According to derived from r²SCAN, and from the RPA on the lowest face (on RPBE's orbitals, with r²SCAN's relaxation), NaLaPb2 [P4/mmm] has a shear modulus times atomic spacing, normalized by the random-phase approximation (RPA) surface energy of 10.8.